Within r²SCAN+rVV10, Ba$_4$In$_2$Te$_2$Se$_5$ (P4/mbm, tetragonal) is found to have a bulk modulus B of 34 GPa.
Ir$_8$As$_{23}$N (Pm, monoclinic) was studied in HSE06, where its ρ equals 9.14 g/cm³ and its energy relative to competing phases equals 109 meV/atom.
eta-TiNi$_3$ (P6$_3$/mmc, hexagonal) was studied in r2SCAN, where its net magnetization equals 0.00 Bohr magnetons per atom.
ScTi (Pbcm, orthorhombic) was studied in r²SCAN+rVV10, where its site magnetic moment (max.) equals 0.61 Bohr magnetons, its magnetisation μ$_{0M}$ equals 0.00 T, its magnitude of the spin polarisation P at the Fermi energy equals 0.00 % and its lowest energy among non-FM spin configurations, referenced to FM equals -18 meV per magnetic atom.
AgSbBr$_4$ (P2/c, monoclinic) was studied in HSE06, where its calculated minimum vertical gap between the valence and conduction bands equals 3.04 eV.
The (010) surface plane of Li$_2$In$_2$GeSe$_6$ (Cc, monoclinic) was studied in r²SCAN+rVV10 (remark: a learned potential puts a cut that couldn't be used 0.07 J/m² lower), where its electron affinity at the semilocal level equals 4.66 eV and its semi-local DFT ionization potential (IP) equals 6.29 eV.
Within r²SCAN+rVV10, Bi$_7$ZrSb$_{24}$Se$_{48}$ (Cm, monoclinic) is found to have a volume per atom of 28.1 A^3/atom.
The (100) surface plane of Sc$_2$Nb$_3$Si$_3$ (Amm2, orthorhombic) was studied in r2SCAN, where its surface energy σ equals 1.99 J/m².
Within r2SCAN, the (310) surface plane of Hf$_4$VN$_4$ (I4/m, tetragonal) is found to have a surface energy σ of 1.70 J/m².
Within r²SCAN+rVV10, NaSn$_4$Se$_5$ (I4/m, tetragonal) is found to have a ρ of 5.75 g/cm³, an energy relative to competing phases of 18 meV/atom, an atomisation energy per atom of 3.45 eV atom⁻¹ and a N(E$_F$) of 0.30 per eV per atom.
Within r²SCAN+rVV10, Li$_3$Ag$_3$Sn (P6$_3$/m, hexagonal) is found to have a shear modulus of 21 GPa and an E-modulus of 55 GPa.
The (01$\bar{1}$2) surface plane of HgZnO$_2$ (R$\bar{3}$m, rhombohedral) was studied in r2SCAN, where its surface energy σ equals 0.38 J/m².
Within r²SCAN+rVV10, MgSiF$_6$ (R$\bar{3}$, rhombohedral) is found to have a volume per atom of 10.8 A^3/atom.
TaFe2B2 (I4/mmm) was studied in r2SCAN, where its ρ equals 10.46 g/cm³, its energy relative to competing phases equals 55 meV/atom, its atomisation energy per atom equals 6.38 eV atom⁻¹ and its N(E$_F$) equals 0.44 per eV per atom.
CaGeO$_3$ (I4$_1$/a, tetragonal) was studied in G0W0 with the Bethe-Salpeter equation (from r²SCAN) (remark: estimated for the indirect exciton, with the direct one at 5.26 eV), where its calculated E$_g$^opt (G0W0+BSE) equals 5.16 eV.
Gd$_2$B$_4$O$_9$ (P$\bar{1}$, triclinic) was studied in r2SCAN, where its elongation of the Wulff shape equals 1.12, its flatness of the equilibrium crystal habit equals 1.238, its proportion of the equilibrium particle surface occupied by the dominant facet type equals 27 %, its ⟨γ⟩_Wulff equals 0.94 J/m², its energy of formation for a particle 5 nanometres in size equals -2.996 eV atom⁻¹ and its equilibrium morphology sphericity equals 0.88.